Calculated properties

Sc4IrCu2In (R-3m), (11-20) surface, 11.6 Å film | GGA-PBEsol | surface energy γ: 1.4 J/m²
MgHf2Ir3 (P4/mmm), (101) surface, 15.0 Å film | r²SCAN | surface energy γ: 2.4 J/m²
HgP2 (P63/mmc), (11-20) slab, t_film = 8.2 Å | MACE-MPA-0 (machine-learned potential) | surface energy γ: 0.3 J/m²
Fe3Pt2Ni5 (P4/mmm), (110) slab, t_film = 3.7 Å | HSE (remark: doubtful: it includes the strain energy of another functional's geometry) | surface energy γ: 1.9 J/m²
CoPtCu2 (P4mm), (110) slab, t_film = 7.5 Å | MACE-MPA-0 (machine-learned potential) | surface energy γ: 1.7 J/m²
AuSn2Bi (R-3m), (11-20) surface, 4.2 Å film | PET-OMat-S (machine-learned potential) | surface energy γ: 0.3 J/m²
Sc6AgTe2 (P-62m), (10-10) slab, t_film = 6.7 Å | HSE (remark: doubtful: it includes the strain energy of another functional's geometry) | surface energy γ: 0.9 J/m²
ScPd (Cmcm), (001) surface, 8.9 Å film | HSEsol (remark: doubtful: it includes the strain energy of another functional's geometry) | surface energy γ: 1.6 J/m²
dinickel silicide (Pmmn), (010) slab, t_film = 5.6 Å | r2SCAN+rVV10 | surface energy γ: 2.4 J/m²
Ba4SiCl4 (C2/m), (001) slab, t_film = 9.7 Å | PET-MAD-S 1.6+D3(BJ) (machine-learned potential) | surface energy γ: 0.2 J/m²
Nb2WRuO8 (Cmmm), (010) surface, 3.4 Å film | r2SCAN+rVV10 | surface energy γ: 1.4 J/m²
PtCu2 (P-3m1), (10-10) slab, t_film = 6.9 Å | r2SCAN+D3(BJ)-ATM+SOC | surface energy γ: 2.1 J/m²